First-principles data

When MoTe2 (2H polytype, P63/mmc) containing 5.4×10²⁰ Ta atoms per cm³ on 4.17% of its Mo lattice sites (bulk layered material, ordered neutral dopants, lattice constants fixed at pristine r2SCAN+rVV10 values, SOC neglected) is calculated with TASK on r2SCAN+rVV10 geometries (remark: not checked against measurements; the sampled k-points may miss some valleys), the Fermi level below the valence band edge (undoped host with as many holes in jellium) is 0.131 eV. We ran LAK on r2SCAN geometries on Ge-doped InSb (F-43m, 9.0×10²⁰ cm⁻³, 6.25% of Sb sites substituted) (periodic doping, neutral charge state, lattice vectors held at pristine r2SCAN+rVV10 values, SOC off) (remark: not checked against measurements) and found that its Fermi level below the valence band edge (undoped host with as many holes in jellium) is 0.303 eV. We ran r2SCAN on r2SCAN+rVV10 geometries on WSe2 (2H polytype, P63/mmc) containing 6.7×10²⁰ Sb atoms per cm³ on 2.08% of its Se lattice sites (bulk layered material, ordered neutral dopants, lattice constants fixed at pristine r2SCAN+rVV10 values, SOC neglected) (remark: not checked against measurements; the sampled k-points may miss some valleys) and found that its Fermi level below the valence band edge (undoped host with as many holes in jellium) is 0.293 eV. We ran r2SCAN on r2SCAN+rVV10 geometries on MoSe2 (2H polytype, P63/mmc) containing 3.2×10²⁰ P atoms per cm³ on 1% of its Se lattice sites (bulk layered material, ordered neutral dopants, lattice constants fixed at pristine r2SCAN+rVV10 values, SOC neglected) (remark: not checked against measurements) and found that its Fermi level below the valence band edge (undoped host with as many holes in jellium) is 0.179 eV. We ran DFT-r2SCAN on Ca-doped InP (F-43m, 3.1×10²⁰ cm⁻³, 1.56% of In sites substituted) (periodic doping, neutral charge state, lattice vectors held at pristine r2SCAN+rVV10 values, SOC off) (remark: not checked against measurements) and found that its Fermi level below the valence band edge is 0.098 eV and its Fermi level below the conduction band edge is 1.196 eV. When C-doped GaP (F-43m, 7.7×10²⁰ cm⁻³, 3.12% of P sites substituted) (without spin-orbit coupling, periodic arrangement of neutral dopant atoms, undoped bulk r2SCAN cell dimensions) is calculated with HSE06 on r2SCAN geometries (remark: not checked against measurements), the Fermi level below the valence band edge is 0.215 eV and the Fermi level below the conduction band edge is 2.456 eV. We ran TASK on r2SCAN geometries on Ca-doped InP (F-43m, 6.1×10²⁰ cm⁻³, 3.12% of In sites substituted) (periodic doping, neutral charge state, lattice vectors held at pristine r2SCAN+rVV10 values, SOC off) (remark: not checked against measurements) and found that its Fermi level below the valence band edge (undoped host with as many holes in rigid bands) is 0.183 eV and its density of states at the Fermi level (undoped host with as many holes in rigid bands) is 5.1e+21 per eV per cm³. We ran TASK on r2SCAN geometries on Be-doped AlP (F-43m, 6.25% of Al sites substituted, 1.5×10²¹ cm⁻³) (without spin-orbit coupling, periodic arrangement of neutral dopant atoms, undoped bulk r2SCAN cell dimensions) (remark: not checked against measurements) and found that its Fermi level below the valence band edge (undoped host with as many holes in jellium) is 0.211 eV. When Ge-doped GaP (F-43m, 3.9×10²⁰ cm⁻³, 1.56% of P sites substituted) (without spin-orbit coupling, periodic arrangement of neutral dopant atoms, undoped bulk r2SCAN cell dimensions) is calculated with DFT-r2SCAN (remark: not checked against measurements), the Fermi level below the valence band edge is 0.126 eV and the Fermi level below the conduction band edge is 1.854 eV. We ran LAK on r2SCAN geometries on Be-doped SiGe (F-43m, 7.3×10²⁰ cm⁻³, 3.12% of Si sites substituted) (ordered alloy supercell, periodic charge-neutral doping, pristine r2SCAN lattice constants, SOC not included) (remark: not checked against measurements) and found that its Fermi level below the valence band edge (undoped host with as many holes in rigid bands) is 0.442 eV and its density of states at the Fermi level (undoped host with as many holes in rigid bands) is 5.6e+21 per eV per cm³. We ran LAK on r2SCAN geometries on BP (F-43m) with Ge on 3.12% of the P sites (1.3×10²¹ cm⁻³) (periodic array of neutral dopants, at the undoped r2SCAN lattice, no spin-orbit coupling) (remark: not checked against measurements) and found that its Fermi level below the valence band edge (undoped host with as many holes in rigid bands) is 0.360 eV and its density of states at the Fermi level (undoped host with as many holes in rigid bands) is 5.9e+21 per eV per cm³. We ran LAK on r2SCAN geometries on As-doped ZnTe (F-43m, 2.8×10²⁰ cm⁻³, 1.56% of Te sites substituted) (periodic doping, neutral charge state, lattice vectors held at pristine r2SCAN+rVV10 values, SOC off) (remark: not checked against measurements) and found that its Fermi level below the valence band edge (undoped host with as many holes in rigid bands) is 0.102 eV and its density of states at the Fermi level (undoped host with as many holes in rigid bands) is 4.2e+21 per eV per cm³. We ran HSE06 on r2SCAN geometries on Si-doped BAs (F-43m, 6.25% of As sites substituted, 2.3×10²¹ cm⁻³) (without spin-orbit coupling, periodic arrangement of neutral dopant atoms, undoped bulk r2SCAN cell dimensions) (remark: not checked against measurements) and found that its Fermi level below the valence band edge (undoped host with as many holes in jellium) is 0.612 eV. We ran LAK on r2SCAN+rVV10 geometries on heavily Zn-doped γ-InSe (R3m), [Zn] = 3.4×10²⁰ cm⁻³ (2% of In sites) (layered bulk, q = 0 dopants in a periodic supercell, site adjacent to 3 Se and 1 In on the −z side of its layer, cell fixed at the host r2SCAN+rVV10 lattice, dopant site 3m, spin-orbit coupling not included) (remark: not checked against measurements; another form is close in energy, and other methods may prefer it) and found that its Fermi level below the valence band edge (undoped host with as many holes in jellium) is 0.237 eV. When diamond (Fd-3m) with B_C defects at a concentration of 5.5×10²¹ cm⁻³ (site fraction 3.12%) (without spin-orbit coupling, periodic arrangement of neutral dopant atoms, undoped bulk r2SCAN cell dimensions) is calculated with TASK on r2SCAN geometries (remark: not checked against measurements; the Fermi level is uncertain), the Fermi level below the valence band edge is 0.849 eV and the Fermi level below the conduction band edge is 5.016 eV. We ran LAK on r2SCAN geometries on Be-doped AlSb (F-43m, 2.7×10²⁰ cm⁻³, 1.56% of Al sites substituted) (periodic doping, neutral charge state, lattice vectors held at pristine r2SCAN+rVV10 values, SOC off) (remark: not checked against measurements) and found that its Fermi level below the valence band edge (undoped host with as many holes in rigid bands) is 0.115 eV and its density of states at the Fermi level (undoped host with as many holes in rigid bands) is 3.6e+21 per eV per cm³.